Simulation summary

clean Ge(100)-p(2×2) surface with asymmetric dimers, surface Ge atom (bonded to H and 3 Ge; 0.5 Å below the adsorbate-free surface's top heavy atom; one of 2 alike) beside the adsorbed product of the step H2 → H* + H* (H2 dissociates at a bond to H), surface coverage 0.78 nm⁻²
functional: r2SCAN+rVV10
remark: the product may have lower forms
bond length Ge-H: 1.54 Å
shortest bond length Ge-Ge: 2.46 Å
longest bond length Ge-Ge: 2.49 Å